When orthorhombic La-Ni-In compound LaNiIn$_4$ (Cmcm, #63) (r2SCAN structure, axes a < c < b) is calculated with LAK, the ballistic conductance per unit area across the (001) plane is 0.410 ×10¹⁵ S/m², the ballistic conductance per unit area across the (100) plane is 0.450 ×10¹⁵ S/m², the ballistic conductance per unit area across the (010) plane is 0.287 ×10¹⁵ S/m², the ballistic conductance per unit area across the (110) plane is 0.439 ×10¹⁵ S/m², the ballistic conductance per unit area across the (101) plane is 0.431 ×10¹⁵ S/m² and the ballistic conductance per unit area across the (011) plane is 0.387 ×10¹⁵ S/m².